## 4H-SiC, complex of vanadium incorporated on the Si sublattice and Mg incorporated on the Si sublattice, 4H polytype, charge -2, spin 1/2, on the quasi-cubic site of Si and the quasi-cubic site of Si, about C1 symmetry, nucleus: C with 2 Si at 1.81 to 1.82 Å, 1 V at 1.85 Å and 1 Mg at 2.11 Å, 1.85 Å from the atom with the most spin
r2SCAN on HSE06 geometries results
remark: in a test radical the isotropic part was over 25% off the all-electron value
isotropic ¹³C hyperfine coupling a: -25.8 MHz
axial ¹³C hyperfine coupling b (A∥ = a + 2b): -5.18 MHz

## C [Fd-3m], Ir on C's site, charge 0, spin 1/2, about C3v symmetry, nucleus: C with 4 C at 1.49 to 1.56 Å, 2.69 Å from the atom with the most spin, mean of 3 alike
DD-PBE0 on HSE06 geometries results
isotropic ¹³C hyperfine coupling a: 14.2 MHz
axial ¹³C hyperfine coupling b (A∥ = a + 2b): 1.68 MHz
net spin on the atom (in its Voronoi cell): 0.021 electrons